Simulation summary

O21Sr7Ta4V2 (R32)
functional: r²SCAN
maximum hopping amplitude t_max of the frontier d bands: 0.283 eV
energy spread of the frontier d-orbital levels: 0.03 eV
bandwidth W of the frontier d states: 1.33 eV
effective lattice dimensionality set by the strong intersite hopping amplitudes: 2

corundum-type vanadium trioxide (R-3c)
functional: r²SCAN
maximum hopping amplitude t_max of the frontier d bands: 0.500 eV
energy spread of the frontier d-orbital levels: 0.19 eV
bandwidth W of the frontier d states: 2.69 eV
effective lattice dimensionality set by the strong intersite hopping amplitudes: 3